Computed values

optB88-vdW//rev-vdW-DF2 run on molybdenum (110) surface with adsorbed CH3O, A = 1.12 nm² finished: average formation energy ΔE_form per adsorbed species at 11.6 adsorbates/nm², with gaseous CH4, H2O and H2 as references = 0.20 eV, average formation energy ΔE_form per adsorbed species at 12.5 adsorbates/nm², with gaseous CH4, H2O and H2 as references = 0.38 eV
PBEsol run on Ta (Im-3m), relaxed (112)[-1-11] shear, constant hydrostatic P = 4 GPa, stress and strain measured from the pressurized state finished: true shear stress at a shear strain of 1.4% = 0.93 GPa, true shear stress at a shear strain of 3.5% = 2.27 GPa, true shear stress at a shear strain of 7% = 4.38 GPa, true shear stress at a shear strain of 10.5% = 5.78 GPa, true shear stress at a shear strain of 14% = 6.66 GPa
LDA run on Y-doped wurtzite Ga0.75Sc0.25N with Y on 16.7% of cation sites, no applied stress, one quasirandom Ga28Sc12Y8N48 supercell, single-domain homogeneous reversal by way of the h-BN-type structure finished: P_s along c (ΔP/2) = 104.2 μC cm⁻²
harmonic transition-state theory on r²SCAN+rVV10//rev-vdW-DF2 run on Al–I scission reaction Al(C5H7O2)I2* → Al(C5H7O2)I* + I* (C5H7O2 = acac) on Al/Ni-terminated NiAl(110), acac: acetylacetonate (remark: the same calculation in rev-vdW-DF2 missed its lab check on barriers) finished: base-10 logarithm of the forward reaction rate constant in s⁻¹ at 200 °C = 9.7, base-10 logarithm of the forward reaction rate constant in s⁻¹ at 300 °C = 10.2, base-10 logarithm of the forward reaction rate constant in s⁻¹ at 400 °C = 10.6, log₁₀(k_−1/s⁻¹), reverse step, per site with θ = 1 for each reacting adsorbate, T = 300 °C = -0.3, log10 γ at 300 °C, γ = reaction probability per gas-surface collision = 0.0
scalar-relativistic r²SCAN run on an isolated pair of neutral Sc and Ru atoms, lowest electronic state found, classical scattering by the repulsive part of the potential, Sc striking Ru at rest, by laboratory energy (remark: not checked against measurements) finished: nuclear stopping power per unit atomic number density at 144 eV = 223 eV Å², nuclear stopping power per unit atomic number density at 433 eV = 436 eV Å², nuclear stopping power per unit atomic number density at 1445 eV = 820 eV Å², nuclear stopping power per unit atomic number density at 4334 eV = 1240 eV Å²
ωB97M-V//PBE0-D3(BJ) run on the gas-phase reaction Se(NiPr2)2 → SeH(NiPr2) + iPrN=CMe2 (remark: not checked against measurements; unsure, as CCSD(T) disagrees) finished: one-step activation enthalpy at 298 K = 186.7 kJ mol⁻¹, ΔG‡ (298 K, 1 bar), one step = 187 kJ mol⁻¹, ΔG‡ (500 K, 1 bar), one step = 188 kJ mol⁻¹, ΔG‡ (700 K, 1 bar), one step = 188 kJ mol⁻¹
r²SCAN with HSE06 band edges run on anatase TiO2 (I41/amd), Ir on Ti's site (remark: spin-orbit coupling matters here, and is left out; less sure for a partly filled d or f shell; the host's gap is unsure) finished: (+1/0) donor level above the valence band = 2.14 eV, (+1/0) donor level below the conduction band = 1.49 eV, (0/−1) acceptor level above the valence band = 2.64 eV, (0/−1) acceptor level below the conduction band = 0.99 eV
LAK on r²SCAN geometries run on amorphous InGaZnO_x (In/Ga/Zn molar ratio 2/2/1), In atom (bonded to 5 O at 2.09 to 2.21 Å), no defects, quench #2 (remark: such values missed their lab check, which had only other elements; a learned potential made the glass) finished: ¹¹⁵In C_Q = -158 MHz
binary-encounter-Bethe (BEB) theory on Hartree-Fock orbitals with an ωB97M-V threshold run on gaseous BEtCl, name: chloro(ethyl)boron (remark: not checked against measurements) finished: maximum total ionisation cross section by electron impact = 10.5 Å², electron impact energy at maximum σ_ion = 72 eV
DD-r²SCAN run on 4H-SiC, Au_i defect, minimum-energy configuration at every charge state (remark: not checked against measurements) finished: lowest principal elastic dipole moment at charge +2 and E_F = E_v (positive sign: defect expands the lattice) = 20.7 eV, middle eigenvalue of the elastic dipole tensor, charge state +2, E_F at the valence band maximum (positive for lattice expansion) = 26.8 eV, highest principal component of the elastic dipole tensor, P_max (charge state +2, Fermi level at the valence band maximum, positive for expansion of the host) = 28.4 eV
ωB97M-V//r²SCAN+rVV10 run on adsorbed SiCl4 on fluorinated bixbyite-phase In2O3(111) with an F density of 10.1 nm⁻², coverage 0.56 per nm², reacted: split into SiFCl2 (with F from the surface, on In and O) and 2 × Cl (on In), 2 Si-Cl bonds opened (remark: not checked against measurements; one of several forms of this termination; other products may be lower) finished: energy of reactive adsorption from the gas phase, negative for exothermic adsorption = -2.30 eV
r²SCAN+rVV10 run on clean (0001)-oriented α-Al2O3 surface, surface Al atom (bonded to 3 O, and to O of the adsorbate; 0.2 Å above the adsorbate-free surface's top heavy atom) beside reacted SiMe3(OMe) (split into C3H9OSi (on Al and O) and CH3 (on Al)), adsorbed at an areal density of 0.73/nm² (remark: other products may be lower) finished: d_min(Al–O) = 1.71 Å, longest Al–O bond length = 1.72 Å, Al–O bond length to the adsorbate = 1.85 Å
r²SCAN on HSE06 geometries run on zinc blende GaAs (F-43m), P_Ga defect, charge +1, spin 1/2, about C3v symmetry, nucleus: As with 1 P at 2.46 Å and 3 Ga at 2.48 to 2.49 Å, with the most spin, mean of 3 alike (remark: the isotropic part lacks core polarization; in a test radical the isotropic part was over 25% off the all-electron value) finished: A_iso(⁷⁵As) = 244 MHz, b(⁷⁵As) (anisotropic hf term, A∥ = a + 2b) = 50.6 MHz
HSE06 on r²SCAN+rVV10 geometries run on zinc-blende-type GaN alloyed with Sr and Sn at cation fractions of 8.33% and 8.33%, respectively, cell and ions relaxed to zero stress, single Ga40Sr4Sn4N48 SQS cell (remark: not checked against measurements) finished: energy referenced to the wurtzite polymorph = 19.9 meV per formula unit
PBEsol on HSE06 geometries run on sinoite (Si2N2O), C_N-Va_N associate, charge +3, spin 1/2, about C1 symmetry, nucleus: O with 2 Si at 1.61 to 1.64 Å, 2.76 Å from the atom with the most spin finished: isotropic ¹⁷O HFCC = -15.9 MHz, A_dip(¹⁷O) (A∥ = A_iso + 2A_dip) = -4.49 MHz, nuclear quadrupole coupling constant of ¹⁷O = -4.91 MHz, site spin magnetisation (Voronoi-cell integration) = 0.029 electrons
r²SCAN+rVV10//rev-vdW-DF2 run on acac adsorbed on Co/Si-terminated CoSi(100) precovered with 15.4 Si per nm², 1.56 nm² cell, acac: acetylacetonate (remark: the same calculation in rev-vdW-DF2 missed its lab check on clean surfaces; the surface itself rearranges; an adsorbed state may be short-lived; the layer is metastable; the slab's lower magnetic state isn't used; the clean surface's cell may differ in width) finished: weakening of adsorption relative to the clean surface (positive if weaker) = 0.26 eV
r²SCAN+rVV10 run on MgCl2(10-14), top Mg atom (originally bonded to 5 Cl) carrying 2 CH3CN, 1.56 nm² cell (remark: a state may be metastable) finished: q_Bader(Mg) = 1.76 e, net Bader charge of all ligands = -0.01 e, outward relaxation of the Mg atom = 0.30 Å, shortest bond distance from the Mg atom to the surface = 2.42 Å, number of unbroken bonds between the Mg atom and the surface = 4
r²SCAN+rVV10 with PBEsol's Born charges and ε∞ run on (100)-oriented TiO2/SiO2 superlattice in the rutile structure, 2 and 1 cation planes in turn, stress-free, space group Pnnm, the ideal rutile cell's axes, single domain at 0 K and fixed strain (remark: this method missed its lab check; undoped rutile TiO2 comes out much too soft) finished: secant permittivity along the layer normal between ±1 MV/cm = 31.5, dielectric polarisation induced along the layer normal by a 1 MV cm⁻¹ field = 2.70 μC cm⁻², energy stored per unit volume at 1 MV/cm along the layer normal = 1.36 J/cm³
HSE06 on r²SCAN geometries run on amorphous InGaZnO_x (In/Ga/Zn molar ratio 10/1/1), O atom (bonded to 3 In; to 3 In and 1 Zn without the defect; 2.15 Å from the defect) at an O vacancy holding one H (charge -1; as H on metal; the missing O was bonded to 3 In and 1 Zn; nearest metals In at 1.7 Å, In at 2.0 Å, In at 2.3 Å, In at 3.5 Å and In at 3.9 Å) (remark: such values missed their lab check; a learned potential made the glass; it may ionize in a larger cell; metals trap two of the electrons, and in HSE06 such forms are almost never as stable as charge +1) finished: ¹⁷O NMR quadrupolar coupling parameter C_Q = 4.95 MHz
LAK on r²SCAN geometries run on F-43m InAs host with beryllium incorporated at 3.12% of the indium lattice positions (5.6×10²⁰ cm⁻³), neutral dopants in a periodic supercell, lattice constants fixed at the undoped r2SCAN+rVV10 values, without SOC (remark: not checked against measurements) finished: ε_v − ε_F = 0.169 eV, conduction band minimum relative to the Fermi level = 0.773 eV
DD-PBE0 run on O interstitial in 1:3:6 (In:Ga:Zn) amorphous In-Ga-Zn oxide, at a site where it rests at charge 0 as a peroxide ion, with O bonded to Zn at 1.97 Å, In at 2.19 Å, and O bonded to Ga at 1.86 Å, Zn at 2.13 Å, Zn at 2.23 Å (remark: a learned potential made the glass; not checked against measurements, and a related check on crystals missed; a single hole may be bound too weakly; one site in one model; a lower form of another sort isn't counted) finished: effective correlation energy U_eff = -1.09 eV
ωB97M(2) with measured sublimation enthalpies and rev-vdW-DF2's formation energy of the solid run on reaction ScCp3(g) + 6 [AlH(CH3)2]2(g) → Al3Sc(s) + 3 AlCp(g) + 6 Al(CH3)3(g) + 3 H2(g) + 6 CH4(g) (remark: the same calculation in ωB97M-V missed its lab check) finished: ΔH_rxn(298 K) = 3.76 eV
CCSD(T)//ωB97X-D3(BJ) run on gas-phase dissociative ionization e⁻ + TeH(SiMe3) → TeH + SiMe3⁺ + 2 e⁻ (remark: not checked against measurements) finished: 0 K thermochemical threshold energy = 9.14 eV
ωB97M-V//r²SCAN+rVV10 with a CCSD(T) cluster correction run on β-phase Si3N4(0001) with mixed surface termination, 6.0 NH2 plus 6.0 NH per nm², etch step (*N)SiF3 + HCOOH(g) → *NH + SiF3(OCHO)(g) (HCOOH breaking the last Si-N back bond; once the site has reacted with 2 HF), cell area 1.50 nm² (remark: not checked against measurements) finished: binding energy of the reactant on the surface before reaction (negative if bound) = -0.67 eV, overall reaction energy, separated reactants to separated products = -0.09 eV, ΔE_rxn (separated reactants → adsorbed products, before desorption) = -0.74 eV, E_des(product) = 0.65 eV
PBE0-D3(BJ) run on gaseous Ti(iBu)Cl3 finished: permanent electric dipole moment = 2.90 D, HOMO energy, E_HOMO = -8.06 eV, theoretical energy difference between the LUMO and the HOMO = 5.13 eV, zero-point vibrational energy (ZPVE) = 327.0 kJ mol⁻¹, standard absolute molar entropy, 298 K = 457 J/(mol K), strongest IR band position (harmonic) = 482 cm^-1
r²SCAN+rVV10 run on H-terminated Si(111) (one H per surface Si atom), etch step (*Si)GeH3 + HF(g) + H2O(g) → *SiH + GeH3F(g) + H2O(g) (HF breaking the last Ge-Si back bond, with H2O as the proton's relay), in-plane cell area of 1.15 nm² (remark: its k-points omit Γ, so the gap may be too wide) finished: vacuum-aligned HOMO level of the starting slab = -5.06 eV, lowest unoccupied orbital energy of the initial slab on the absolute vacuum scale = -3.62 eV, E_HOMO of the reacted slab (E_vac = 0, any gas product removed) = -5.05 eV, vacuum-aligned lowest unoccupied level of the product slab, free of gaseous products = -3.62 eV
r²SCAN on r²SCAN+rVV10 geometries run on Nb-site Ta at the (11-20) 180° domain boundary in R3c LiNbO3, Y-wall geometry, charge state 0, defect at (0.5, 0.5, 0.5) in the paraelectric parent's rhombohedral setting, one defect per 82 Å² of wall area (remark: not checked against measurements) finished: activation energy of the single wall step that crosses the defect, taken in the easier direction = 0.172 eV, energy barrier for the domain wall to step through the defect in the harder direction = 0.173 eV, overall barrier to wall passage through the defect, lower-barrier direction = 0.260 eV, overall DW propagation barrier across the defect site (harder direction) = 0.260 eV, pristine-wall migration barrier for the same area of wall = 0.214 eV
RPBE//r²SCAN+rVV10 run on Ge(111), with one H on each top Ge atom, etch step (*Ge)3GeH + CF2(g) → (*Ge)2GeH-CF2-*Ge (CF2 inserting into the Ge-Ge back bond), 1.25 nm² cell (remark: not checked against measurements) finished: initial-state adsorption energy E_ad (negative for binding) = 0.11 eV, reaction energy ΔE_r (product relative to isolated reactants) = -0.07 eV
transition-state theory with Eckart tunneling on r²SCAN-D4//ωB97X-D3(BJ) run on reaction of MoO2Cl2 with N2H4 to form MoO2(NH2NH)Cl and HCl in the gas phase (remark: the same calculation in ωB97M-V missed its lab check on rates) finished: log₁₀[k_∞(100 °C)/(cm³ molec⁻¹ s⁻¹)] = -16.4, log₁₀[k_∞(200 °C)/(cm³ molec⁻¹ s⁻¹)] = -16.1, log₁₀[k_∞(300 °C)/(cm³ molec⁻¹ s⁻¹)] = -15.9, log₁₀[k_∞(400 °C)/(cm³ molec⁻¹ s⁻¹)] = -15.7
r²SCAN + defect scattering theory run on MoSi2 (I4/mmm), Mn_Si defect (remark: not checked against measurements; only the initial slope, as a whole at.% may add far less; may not be converged with the cell's size) finished: Δρ_0,avg/c in the dilute limit = 65.0 μΩ cm per at.%, a-axis residual resistivity per atomic percent in the dilute limit = 68.0 μΩ cm per at.%, residual resistivity increase per at.% of defects along [001], dilute limit = 59.1 μΩ cm per at.%
HSE06 run on interstitial H near the Al2O3/GaN(0001) interface, 5.1 Å inside GaN from interface 2, where its N face (000-1) meets Al2O3, charge +1 geometry bonded to 1 N, charge -1 geometry bonded to 3 Ga (remark: one site in one model; this method missed its lab check) finished: isotropic H-1 hyperfine coupling constant of the atom with the largest spin density, charge state 0 = 1178.1 MHz
RPBE//rev-vdW-DF2 run on Si(CH3)3(OC(CF3)(CHC(CF3)(O))) adsorbate on the (111) surface of iridium (remark: the same calculation in rev-vdW-DF2 missed its lab check) finished: adsorption energy ΔE_ads (exothermic negative) = 0.73 eV, formation energy against CH4(g), SiH4(g), H2O(g), HF(g) and H2(g) = 12.83 eV